First-principles data

Cs<sub>2</sub>PdP<sub>2</sub> (Cmcm, orthorhombic)
functional: r²SCAN+rVV10
static dielectric constant: 11

TiBeSi (P-6m2, hexagonal)
functional: DFT (r2SCAN)
formation energy: -0.5 eV/atom

CsTiOF3 (P-62m)
functional: hybrid DFT (HSE06)
calculated band gap: 4.5 eV

CsAlH<sub>4</sub> (I4<sub>1</sub>/amd, tetragonal)
functional: r²SCAN+rVV10
scattering efficiency of the strongest Raman line between 1500 and 3000 cm⁻¹: 398.8 10⁻⁹ per cm and steradian

Ba<sub>2</sub>PtS<sub>3</sub> (Immm, orthorhombic)
functional: r²SCAN+rVV10
remark: the magnetic order is undecided
largest atomic moment: 0.08 μB
magnetisation: 0.01 T
lead of parallel spins over the best other order: 2 meV per magnetic atom

LuAgSe<sub>2</sub> (P2<sub>1</sub>2<sub>1</sub>2<sub>1</sub>, orthorhombic), temperature: 300, bands: hse06, carriers: electrons, doping: 19
functional: r²SCAN's bands fitted to HSE06's (with spin-orbit coupling)
band gap of the bands used, in HSE06 with spin-orbit coupling: 2.01 eV

NiSi<sub>5</sub>P<sub>4</sub> (I-4, tetragonal)
functional: r²SCAN+rVV10
density: 3.02 g/cm³
energy above competing phases: 10 meV/atom
cohesive energy: 4.55 eV/atom

Ti<sub>5</sub>Re<sub>2</sub>Zn (P4/mmm, tetragonal)
functional: DFT (r2SCAN)
formation energy: -0.3 eV/atom